Simulation summary

[r2SCAN] NbAl₃ [I4/mmm], tantalum impurity atoms dissolved, rich limits from the elemental reference phases or the onset of spontaneous vacancy formation, neglecting secondary compound phases (remark: this method missed its lab check; this route is in doubt): activation energy for Al-vacancy-mediated diffusion at equilibrium under Nb-rich conditions, referenced to the most stable site = 3.05 eV, activation energy for Al-vacancy-mediated diffusion at equilibrium under Al-rich conditions, referenced to the most stable site = 6.26 eV